First-principles data

- 1T-TiSe2 (P-3m1), +1% biaxial strain in the (0001) plane, other dimensions held: PBE+D3(BJ) mean distance to the nearest neighbour 2.549 Å, shortest distance from Ti to its first shell of neighbours 2.549 Å, longest distance from Ti to its first shell of neighbours 2.549 Å
- orthorhombic TiMo2ReS8 (Pmm2), +1% biaxial strain in the (010) plane, other dimensions held: PBE+D3(BJ) mean distance to the nearest neighbour 2.396 Å, shortest distance from Re to its first shell of neighbours 2.390 Å, longest distance from Re to its first shell of neighbours 2.395 Å